Computed values

[DFT-HSE06] monoclinic Cs2ZrCl4Br2 [C2/m], (100)-oriented surface, 12.8 Å slab: average nearest-neighbor distance = 2.758 Å, extent of the slab's atomic coordinates along the surface normal = 10.96 Å, separation of the closest pair of atoms = 2.457 Å
[DFT-r2SCAN] WRh3 [P63/mmc], (10-11) surface, 15.9 Å film: average nearest-neighbor distance = 2.609 Å, extent of the slab's atomic coordinates along the surface normal = 15.28 Å, separation of the closest pair of atoms = 2.448 Å
[DFT-r2SCAN] tetragonal KCuFCl2 [I4/mcm], (100)-oriented surface, 10.5 Å slab: average nearest-neighbor distance = 2.292 Å, extent of the slab's atomic coordinates along the surface normal = 10.23 Å, separation of the closest pair of atoms = 1.940 Å
[DFT-r2SCAN] hexagonal LaAuGe [P-6m2], (11-20)-oriented surface, 4.4 Å slab: average nearest-neighbor distance = 2.762 Å, extent of the slab's atomic coordinates along the surface normal = 2.279 Å, separation of the closest pair of atoms = 2.585 Å
[DFT-r2SCAN] hexagonal ZrNbRuC [P-6m2], (11-20)-oriented surface, 4.7 Å slab: average nearest-neighbor distance = 2.252 Å, extent of the slab's atomic coordinates along the surface normal = 3.179 Å, separation of the closest pair of atoms = 2.068 Å
[DFT-PBEsol] hexagonal CoPt2 [P-62m], (10-10)-oriented surface, 12.6 Å slab: average nearest-neighbor distance = 2.567 Å, extent of the slab's atomic coordinates along the surface normal = 10.79 Å, separation of the closest pair of atoms = 2.517 Å
[DFT-PBEsol] BaPb2F5I [P4/nmm], (100) surface, 6.0 Å film: average nearest-neighbor distance = 2.379 Å, extent of the slab's atomic coordinates along the surface normal = 6.319 Å, separation of the closest pair of atoms = 2.148 Å
[DFT-PBEsol] cubic RhNi3 [Pm-3m], (111)-oriented surface, 4.1 Å slab: average nearest-neighbor distance = 2.454 Å, extent of the slab's atomic coordinates along the surface normal = 2.032 Å, separation of the closest pair of atoms = 2.445 Å